First-principles data

AuCuSn8 [C222], -2% uniaxial strain along [100] | r2SCAN | DOS within ~0.2 eV of E_F 0.399 states/eV per atom